Computed values

Crystal	System	Method	Remark	Reaction enthalpy change, ΔH$_{rxn}$ (298 K) [kJ mol⁻¹]
gas-phase reaction Rh(MeCp)(cod) + NH3 → Rh(NH2)(cod) + MeCpH	cod: 1,5-cyclooctadiene	ωB97M(2)//PBE0-D3(BJ)	not checked against measurements	239.3